DFT results

According to r2SCAN+U, rhombohedral Li4Ti3O7 [R3, no. 146] (nonmagnetic calculation) has a crystallographic density Dx of 3.84 g/cm^3 and a Fermi-level density of states of 0.435 per eV per atom.
According to DFT (PBE), Na2GeO3 [Cmc21] has a crystallographic density Dx of 3.19 g/cm^3, a ΔE vs. competing phases of -61 meV/atom and a cohesive energy per atom of 4.32 eV per atom. In the lab, it shows a density of 3.31 g/cm³ (295 K).
At the hybrid DFT (HSE06) level, trigonal Zn2Ru(CN)6 [P-31m, no. 162] shows a HSE06 band gap of 4.02 eV.
At the DFT (r2SCAN) level, monoclinic Ba5Te3I4 [C2/m, no. 12] shows a volume per atom of 47.7 Å3/atom.
According to hybrid DFT (HSE06), orthorhombic calcium silicon nitride (CaSiN2) [P2_12_12_1, no. 19] has an E_form of -1.29 eV per atom.
At the r2SCAN+U level, Fe2O(AsO4) [Pnma] shows a calculated Eg of 1.48 eV.
According to DFT (PBE), ScGeTe [P4/nmm] has a ΔE vs. competing phases of 81 meV/atom.
According to hybrid DFT (HSE06), rhombohedral LiRaSeF [R-3m, no. 166] has a calculated smallest valence-to-conduction band separation at the same k-point of 3.55 eV.
At the DFT (r2SCAN) level, rhombohedral NaNbN2 [R-3m, no. 166] shows a G of 102.8 GPa and a Young's modulus of 249 GPa.
According to DFT (PBE), tetragonal CaFeN2 [I-42d, no. 122] has an E_form of -0.42 eV per atom.
At the hybrid DFT (HSE06) level, monoclinic LuYTa2O8 [C2, no. 5] shows a calculated smallest valence-to-conduction band separation at the same k-point of 5.86 eV.
According to a test of r2SCAN's magnetic order (no splitting calculated), monoclinic MgFeO(AsO4) [C2/c, no. 15] has a mean altermagnetic spin-splitting energy calculated with the HSE06 hybrid functional of 0.000 eV.